| Crystal | Symmetry | Case | Theory | V/N [A^3/atom] |
|---|---|---|---|---|
| hexagonal ZrAuAl | P6$_3$mc | - | DFT (LDA) | 18.0 |
| tetragonal Ag$_4$TiTe$_4$ | I-42m | - | B3LYP+SOC | 32.1 |
| cubic SrLaPdIn | F-43m | - | PET-MAD-S 1.6 (machine-learned potential) | 28.2 |
| Ir5RhSi4 | C2/m | +1.2% biaxial strain in the (001) plane | PET-OMat-S (machine-learned potential) | 14.7 |